When ZnCdTe2 in Pm is calculated with LDA (remark: doubtful: it includes the strain energy of another functional's geometry), the mixing energy relative to ZnTe and CdTe in the R3m structure is 10.58 meV/atom.